compound	space group	case	functional	remark	result
rhombohedral GeSiCSn	#160	-	r2SCAN meta-GGA	-	formation energy per atom 0.3 eV/atom
L10 NiZn	-	(110) surface, 5.8 Å thick film	WC	-	electronic DOS in a window of about ±0.2 eV centered on the Fermi energy 0.458 states/eV per atom
tetragonal ordered MgTe0.5Se0.5	#115	Br(Te), 1 out of 8	LAK	doubtful: the moment doesn't fit the electron count, so bands are partly filled on this k-mesh	calculated largest spacing between adjacent energy levels near the Fermi level 2.354 eV; calculated energy gap between occupied and unoccupied states 0.000 eV
CaFe2P2	I4/mmm	(100) surface, 7.6 Å film	r2SCAN meta-GGA	doubtful: it includes the strain energy of another functional's geometry	γ_surf 1.7 J m-2
trigonal AuCuSn2	#164	(10-10) surface, 11.0 Å thick film	DFT (PBEsol)	-	work function 4.4 eV
monoclinic ordered GeSe0.5Te0.5	#8	(010) surface, 4.0 Å thick film	DFT-LDA	doubtful: it includes the strain energy of another functional's geometry	γ_surf 0.4 J m-2
orthorhombic Ba5P4	#62	-	HSE06 hybrid DFT	doubtful: the k-mesh, or the interpolation on it, may be too coarse	calculated band gap Eg 1.7 eV
tetragonal ordered Si1.5Ge0.5C	#119	Bi(Si) (next to 4 C), 1 out of 15	PBE+D3	-	ΔE_sub 3.8 eV
trigonal MgBe3O4	#156	-	DFT (PBE)	-	CBM effective mass 0.66 m0
orthorhombic Ba3Sr2CdO6	#47	-	SevenNet-l3i5 (machine-learned potential)	-	atomic volume 19 Å^3/atom
GeSSe	-	neutral Se-on-S antisite in a sheet, 48-atom cell	DFT (PBE)	doubtful	conduction band minimum below the vacuum level 5.9 eV
monoclinic ordered Hf0.5Zr0.5O2	#11	(010) surface, 5.4 Å thick film	HSE06@PBE	-	VBM depth below vacuum 6.7 eV
orthorhombic ordered Ge1.5Si1.5N4	#44	N(i) (q = 0), cell size N_atoms = 28	DFT (PBE)	-	largest displacement of a host atom 0.481 Å
Hf2Zr2TiN5	R3m	-	r2SCAN meta-GGA	-	lattice constant a 3.183 Å; c 38.95 Å
Ge3Si	R3m	(11-20) surface, 7.9 Å film, hydrogen-capped	HSE06@PBE	-	calculated minimum direct band gap 1.791 eV
trigonal Ge2SbGaTe5	#156	V(Te) (q = 0) (next to 3 Ga and 3 Ge), 36-atom supercell, elemental reference states	PET-OMat-S (machine-learned potential)	doubtful: it includes the strain energy of another functional's geometry	formation enthalpy 1.1 eV